Calculated properties

a bilayer of GaSe-type Ga2SSe (Se-Ga-Ga-S from the bottom) on PtSe2 in AbC BccB stacking, sites lettered from the bottom, anions in capitals, strained to a common lattice | r2SCAN+rVV10 (remark: not checked against measurements) | energy relative to AbC AbbA stacking: -4.62 meV per unit cell | vertical distance between the nearest atomic planes of adjacent layers: 3.248 angstrom | Δφ (electrostatic potential in vacuum, above minus below): -105.1 mV | in-plane rigid-layer mode frequency: 13.5 1/cm | rigid-layer LBM frequency: 26.2 1/cm | electron transfer from the bottom layer to the top layer: -3.19 ×10¹² cm⁻²